Calculated properties

Within DFT-r2SCAN, ordered Hf0.5Zr0.5O2 (space group Pm) ((1,1) superlattice) (remark: doubtful) is found to have an electron effective mass m* of 1.19 m0. Within DFT (LDA), PdPtZr6 (space group Pm-3) (remark: doubtful: it includes the strain energy of another functional's geometry) is found to have an E_f of -0.5 eV atom⁻¹. Within DFT-HSE06, Ti2ZnCdMg4 (space group P4/mmm) (1 + 1 superlattice) (remark: not the ground state) is found to have a spin polarization around the Fermi energy of -40.83 % and a maximum local spin moment of 1.702 Bohr magnetons. BiInMnZr3Hf3 (space group P-6) ((1,1) superlattice) was studied in WC (remark: doubtful: it includes the strain energy of another functional's geometry), where its E_f equals -0.2 eV atom⁻¹. Within DFT-r2SCAN, MnW2Ti (space group P4/nmm) is found to have a DOS near E_F (about ±0.4 eV) of 0.548 states/eV per atom. Within DFT-r2SCAN, Ga2AuCuTa8 (space group P422) ((1,1) superlattice) is found to have a density ρ of 15.08 g cm⁻³, an avg. NN distance r_NN of 2.613 Å, a unit cell dimension a of 6.320 Å, a lattice parameter c of 5.093 Å, an average bond length from Cu to its 10 closest atoms of 2.626 Å and an average bond length from Au to its 10 closest atoms of 2.727 Å. Within WC, Cu2MgSr (space group P4/mmm) is found to have a DOS near E_F (about ±0.4 eV) of 0.450 states/eV per atom. SnIn (space group P4/mmm) ((3,3) superlattice) was studied in r2SCAN-L, where its computed band gap E_g equals 0.0 eV. When SnIn (phase not stated) is measured, the band gap is 0 eV (a metal, no gap). Within DFT (LDA), MoTiS2TeSe (space group P3m1) ((2,2) superlattice) is found to have a DOS near E_F (about ±0.4 eV) of 0.435 states/eV per atom. Within DFT-r2SCAN, MgCaSbH (space group P-6m2) is found to have a cell volume per atom of 21 Å³ per atom. RuFeV2 (space group Pmma) ((2,2) superlattice) was studied in DFT-PBEsol, where its computed band gap E_g equals 0.0 eV. Within DFT-r2SCAN, BaCoRhAsP (space group C222) (1 + 1 superlattice) is found to have an average bond length from As to its 4 closest atoms of 2.395 Å.